Computed values

With HSE06, we obtain for Al substituting for Ni in NiWO4 in P2/c (1 in 4) (remark: not the ground state) a computed widest gap near the Fermi level of 3.042 eV, a computed gap between filled and empty levels of 0.000 eV, a net spin moment of the cell of 5 μB and a largest spin moment on one atom of 1.693 μB. Experiment gives undoped NiWO4 (wolframite, P2/c) a band gap of 2.97 eV.

With DSH, we obtain for a tin dopant on an antimony site in monoclinic ordered ZnSiAs₁.₅Sb₀.₅ in C2 (sublattice concentration 1/4) (remark: doubtful: the moment doesn't fit the electron count, so bands are partly filled on this k-mesh) a computed widest gap near the Fermi level of 0.676 eV, a computed gap between filled and empty levels of 0.000 eV, a net spin moment of the cell of 0.500 μB and a largest spin moment on one atom of 0.149 μB.

Calculations on a film with its surfaces parallel to the (100) planes of Sc₂Au₂Zn₃ intermetallic (~9 Å thick, indexed on the ordered crystal's axes) with PBEsol yield a lattice constant a of 4.323 Å, a lattice constant b of 6.335 Å, a mean distance to the nearest neighbour of 2.573 Å and a height between the outermost atoms of 6.678 Å.

With HSE06, we obtain for the (101) face of tetragonal Sc₈InS₄ (scandium indium sulfide) in I4/m (t_film = 10.3 Å) a computed band gap of 0.00 eV.

With PET-OMat-S (machine-learned potential), we obtain for a manganese dopant on a cobalt site in tetragonal Cr₂Co intermetallic in I4/mmm (sublattice concentration 1/9) a substitution energy of 0.37 eV.

With PBEsol, we obtain for the (010) surface of HfZr2Rh3 in Immm (8.7 Å film) a work function of 4.23 eV.

With r²SCAN+SOC, we obtain for the (110) face of tetragonal Ba₃Mg₂ intermetallic in P4/mmm (t_film = 9.1 Å) a density of states within about 0.2 eV of the Fermi level of 1.274 states/eV per atom.

With r²SCAN+D3(BJ), we obtain for an iodine dopant on a tellurium site in monoclinic TiSTe in P2/m (sublattice concentration 1/8) a substitution energy of -0.52 eV.

With PBEsol, we obtain for monoclinic LaBrI₂ in P2₁/m a shear modulus (Hill average) of 14.39 GPa, a Young's modulus (Hill average) of 36.69 GPa, a Poisson's ratio (Hill average) of 0.275, a longitudinal speed of sound in a polycrystal of 2.877 km/s and a transverse speed of sound in a polycrystal of 1.603 km/s.

With HSE06, we obtain for the (11-20) surface of NaYTl2Cl6 in R-3 (11.3 Å film) a surface energy of 0.23 J/m².

With PBEsol, we obtain for a tantalum dopant on a niobium site (site 1 of 3) in trigonal Nb₃V₂CN₄ in P3m1 (sublattice concentration 1/12) a density of states within about 0.4 eV of the Fermi level of 0.392 states/eV per atom.

Calculations on the neutral lithium interstitial in monoclinic Ge₂VF₈ in C2/m (supercell of 33 atoms) with r²SCAN+D3(BJ) yield a net spin moment of the cell of 4 μB and a largest spin moment on one atom of 1.556 μB.

Calculations on orthorhombic Ti₉Ta₂Pd₁₆ intermetallic in Fmm2 (distant dopant pair) with PET-OMat-S (machine-learned potential) yield an interaction energy of the pair (negative for attraction) of 0.237 eV.

Calculations on hexagonal MgCu₃Ga₂ intermetallic in P6₃/mmc with PBEsol yield a volume of 14.0 Å³ per atom.

With SevenNet-l3i5 (machine-learned potential), we obtain for a sulfur dopant on an antimony site (next to 2 Ga and 2 In) in monoclinic ordered In₀.₂Ga₀.₈P₀.₄Sb₀.₆ in Cm (sublattice concentration 1/9) a substitution energy of -0.84 eV.

With mBEEF, we obtain for the (100) face of tetragonal Sc₂BiO (scandium bismuth oxide) in P4/nmm (t_film = 10.5 Å) a density of states within about 0.2 eV of the Fermi level of 0.544 states/eV per atom.